Mg1 O4 Sn2 Zn1 (P4mm, no. 99) | PBE+D3(BJ) | hole mass (harmonic mean over directions) 1.251 m_e
B6 Sb1 (R-3m, no. 166) | r²SCAN | hole mass (harmonic mean over directions) 0.495 m_e
alpha-Ga4GeO8 (C2/m) | PBE | hole mass (harmonic mean over directions) 3.181 m_e
ordered SnS1.5Se0.5 (Pm, no. 6), +1% biaxial strain in the (100) plane | LDA | hole mass (harmonic mean over directions) 0.525 m_e | energy relative to the unstrained cell 1.976 meV/atom | mean in-plane stress, positive in tension 1.376 GPa
Ag2ZnHgAs2S6 (P1), on the lattice of Ag2CdHgAs2S6 | LDA | hole mass (harmonic mean over directions) 0.607 m_e
KNiPS4 (P42/mnm), +3% biaxial strain in the (001) plane | PBE (remark: doubtful) | hole mass (harmonic mean over directions) 4.723 m_e
Cd1 O4 Pb3 (P4mm, no. 99), on the lattice of CdSn3O4 | PBE+D3 | hole mass (harmonic mean over directions) 1.034 m_e
SnZnO2 (C2/m) | LDA (remark: doubtful: the gap is so narrow that the bands may be inverted) | hole mass (harmonic mean over directions) 1.640 m_e
Ge1 Se1 Sn1 Te1 (R3m, no. 160) | PBEsol (remark: doubtful) | hole mass (harmonic mean over directions) 0.189 m_e
Li2TaNbO6 (C2), -1% biaxial strain in the (100) plane | PBEsol (remark: doubtful) | hole mass (harmonic mean over directions) 1.405 m_e
Pb1 S2 Zn1 (P-6m2, no. 187) | optB88-vdW | hole mass (harmonic mean over directions) 1.510 m_e
F14 Ge1 Si1 Tl6 (Cmmm, no. 65) | revPBE (remark: doubtful) | hole mass (harmonic mean over directions) 1.203 m_e
chalcopyrite silver aluminium telluride, +2.25% biaxial strain in the (001) plane, other dimensions held | LDA | hole mass (harmonic mean over directions) 0.195 m_e
K1 Li1 O6 Ta2 (Pmm2, no. 25), +0.8% uniaxial strain along [010] | PBE (remark: doubtful) | hole mass (harmonic mean over directions) 1.701 m_e
CdSnO3 (cadmium metastannate) (Cm, no. 8), -1% biaxial strain in the (100) plane | PBE (remark: doubtful) | hole mass (harmonic mean over directions) 0.405 m_e
Mn2 O8 Sr3 (R-3m, no. 166) | PBEsol | hole mass (harmonic mean over directions) 2.069 m_e | largest spin moment on one atom 1.580 μB